DFT results

Task: estimate the PBE+D3(BJ) result for TaMoS2Se2 (P3m1, trigonal).
Answer: volume per atom 19.2 Å³ per atom

Task: estimate the DFT (r2SCAN) result for a sheet of VPd5Br2.
Answer: electron work function 5.05 eV

Q: What does DFT (r2SCAN) give for the potassium lanthanum tin oxide KLaSn2O6 (P4/mmm, tetragonal)?
A: The lowest optical-branch frequency at the BZ center (negative for an imaginary mode) is 59.31 1/cm.

Q: What does mBJ give for rhombohedral BiFeO3 (biaxial ε_∥ = +1.2%, (0001) plane)?
A: The largest on-site spin moment is 3.998 Bohr magnetons.
Measurements on unstrained BiFeO3 (R3c) find an ordered moment of 3.75 μB (for Fe).

Q: What does DFT-PBE give for Ga2Al2PN3 (Amm2, orthorhombic) (Amm2 configuration)?
A: The total-energy difference E − E(ordered Fmm2) is 64.78 meV/atom.

Task: estimate the MACE-MPA-0+D3(BJ) (machine-learned potential) result for LaGaB2O6 (R3, rhombohedral).
Answer: bulk modulus K 102 GPa

Task: estimate the optB86b-vdW result for GeSb2S4 (I-4m2, tetragonal) (remark: doubtful: it includes the strain energy of another functional's geometry).
Answer: ΔE (vs. R3m phase) 45.56 meV/atom

Q: What does DFT (r2SCAN) give for Sr2VTeO6 (R-3m, rhombohedral)?
A: The largest on-site spin moment is 2.520 Bohr magnetons.

Q: What does DFT (r2SCAN) give for hexagonal WO3 (P6/mmm)?
A: The bulk modulus K is 194 GPa.
Experiment gives WO3 (P21/c) a bulk modulus of 27 GPa.

Task: estimate the DFT-PBE result for a two-dimensional (2D) nanosheet of gallium nitride GaN.
Answer: in-plane ⟨Y_2D⟩ 109.6 N/m

Task: estimate the PBE+D3(BJ) result for AlB5N6 (P-62m, hexagonal) (-4.5% axial strain in the [1-100] direction).
Answer: hole effective mass (harmonic mean over directions) 1.155 m_e, elastic strain energy 42.96 meV/atom and axial stress under uniaxial loading (tensile positive) -32.75 GPa

Task: estimate the DFT-PBEsol result for NiSbSe4 (P2/m, monoclinic) (biaxial ε_∥ = +1.5%, (001) plane).
Answer: DOS within ~0.2 eV of E_F 0.472 states/eV per atom, elastic strain energy 2.169 meV/atom and average of the two in-plane principal stresses (tension taken as positive) 1.199 GPa